Computed values

The reaction Ba* + F* + CH3OH(g) → Ba(OCH3)* + HF(g) at a top Ba atom (originally bonded to 7 F) on BaF2(111) (1.48 nm² cell) was studied in rev-vdW-DF2//r2SCAN+rVV10 (remark: not checked against measurements), where its reaction energy of the ligand's uptake equals 0.86 eV. *CH2CCH(CH2)O → *CH2CH(O)CCH + *H over Rh(100) was studied in harmonic transition-state theory on RPBE//rev-vdW-DF2, where its log10 of the forward rate constant in s⁻¹ (200 °C) equals 10.6, its log10 of the forward rate constant in s⁻¹ (300 °C) equals 11.1, its log10 of the forward rate constant in s⁻¹ (400 °C) equals 11.4 and its log10 of the backward rate constant in s⁻¹ (300 °C, per site at unit coverages) equals 7.1. Interstitial Ag at the perfect screw dislocation in Ge [Fd-3m] (Burgers vector 1/2⟨110⟩, line along ⟨110⟩, core structure: glide set, reconstructed with a double period, one defect per 16.1 Å of line) was studied in HSE06 on r2SCAN geometries (remark: the same calculation in r2SCAN missed its lab check in Si; the clean core has a lower form, which was corrected for; an electronic state is unsure), where its binding energy to the dislocation (positive if they attract, charge +1) equals 1.27 eV. An ordered monolayer of the carboxylic acid C12H24O3 (R-COOH → RCOO* + ½ H2, R = 11-hydroxyundecyl) on bare Pt(111) substrate (molecular coverage 4.28 nm⁻², 2 per periodic cell) was studied in optB88-vdW on rev-vdW-DF2 geometries (remark: this kind of calculation missed its lab check; such changes were mostly too negative; noisy by about 0.05 eV), where its change in work function on coating equals -2.40 eV.